Calculated properties

r²SCAN+DMFT at 600 K with no U on the anions, paramagnetic, at long wavelengths predicts that YTi2O5 (Pmn21) has a DMFT refractive index n in the long-wavelength limit of 2.10.

r2SCAN meta-GGA predicts that Mg$_3$CrV$_2$F$_{12}$ (P$\bar{1}$) has a mean atomic volume of 11.7 Å3/atom.

HSE06 hybrid DFT predicts that BaLu$_2$O$_4$ (Cmcm) has a calculated minimum direct band gap of 4.43 eV.

r²SCAN+U predicts that TiWO$_5$ (P$\bar{1}$) has a static k value of 37.8.

r2SCAN meta-GGA predicts that Pr$_2$MgNiO$_6$ (R$\bar{3}$) has a ΔH$_f$ of -2.76 eV atom⁻¹.

r²SCAN+rVV10 predicts that HfGe$_4$S$_6$ (P$\bar{1}$) has a ΔH$_f$ of -0.64 eV atom⁻¹.

HSE06 hybrid DFT predicts that Y$_6$BeI$_{12}$ (P$\bar{1}$) has a calculated minimum direct band gap of 0.68 eV.

Boltzmann equation in PET-MAD, on a structure that the potential relaxed and DFT didn't predicts that ordered MgSe$_{0.5}$S$_{0.5}$ (R$\bar{3}$m) (temperature: 300) has an average phonon thermal conductivity at 300 K from Boltzmann transport with an ML potential of 5.06 W m⁻¹ K⁻¹, a κ$_{ph}$ at 300 K along the most thermally conductive direction, from the BTE using a machine learning potential (MLP) of 5.06 W m⁻¹ K⁻¹, a smallest eigenvalue of κ$_{lat}$ (ML potential, phonon BTE, T = 300 K) of 5.06 W m⁻¹ K⁻¹, a lattice thermal conductivity anisotropy ratio κ$_{max}$/κ$_{min}$ at 300 K (BTE, machine-learned potential) of 1.00, a MLIP-BTE average κ$_{lat}$ at 300 K with no isotope scattering of 5.20 W m⁻¹ K⁻¹ and a mean relative phonon linewidth at 300 K (BTE, machine-learning potential) of 2.36 %.

HSE06 hybrid DFT predicts that MgSnAsP (Pna2$_1$) has a calculated minimum direct band gap of 1.69 eV.

r²SCAN+rVV10 gives PbBi$_3$ (R$\bar{3}$m) a calculated density of 10.33 g/cm³, a decomposition energy ΔE$_d$ (compound minus competing phases) of 61 meV atom⁻¹, an atomisation energy per atom of 2.62 eV atom⁻¹ and a total density of states (TDOS) at E$_F$ of 0.68 per eV per atom.

r2SCAN meta-GGA gives BaAgP$_3$ (P2$_1$2$_1$2$_1$) a bulk elastic modulus of 48 GPa.

r2SCAN meta-GGA predicts that Ca$_2$YC$_6$ (C2/m) has a calculated density of 2.96 g/cm³, a decomposition energy ΔE$_d$ (compound minus competing phases) of 75 meV atom⁻¹, an atomisation energy per atom of 6.21 eV atom⁻¹ and a total density of states (TDOS) at E$_F$ of 0.11 per eV per atom.